Calculated properties

Compound & Space group & Theory & Film's extinction coefficient k at 633 nm & Film's refractive index n at 633 nm \\
\hline
ZnGaNbW2O8 & Cmc21 & r2SCAN with the gap of HSE06, with independent particles & 0.00 & 2.68 \\
Mg3Al4C4S & R-3m & r2SCAN with the gap of HSE06, with independent particles & 0.00 & 2.66 \\